First-principles data

Sr2SnS3 (strontium tin sulfide) (C2/c)
functional: HISS
computed energy gap: 2.60 eV

SrPb4Se5 (strontium lead selenide) (Immm)
functional: BEEF-vdW
V/N: 31.2 Å^3/atom